First-principles data

Compound	Symmetry	Case	Theory	Result
1T-VSe2	P-3m1	Ta_V, 1 of 9 replaced	rVV10	DOS near E_F (about ±0.4 eV) 0.692 states/eV per atom; near-E_F spin polarization 34.20 %; net magnetic moment of the simulation cell (spin only) 7.345 μ_B; largest on-site spin moment 0.973 μ_B
Hf2Zr2CN	Cmmm	(100) surface plane, thickness t = 11.3 Å	PBEsol	WF 3.43 eV